When Ca2NdNbO6 (R3) (element: O, temperature: 1200, vacancies: 2) is calculated with PET-OMat, by classical dynamics (remark: the mean slope of a curved Arrhenius plot), the Ea for O diffusion (2% O-site vacancies, uMLIP-MD) is 0.47 eV. When LaBiUO6 (P3m1) (element: O, temperature: 1200, vacancies: 2) is calculated with PET-OMat, by classical dynamics (remark: the mean slope of a curved Arrhenius plot), the Ea for O diffusion (2% O-site vacancies, uMLIP-MD) is 0.43 eV.